DFT results

[r²SCANh] tetragonal Ca1 Mn2 Sb2 (P4_2mc): calculated E_gap = 1.05 eV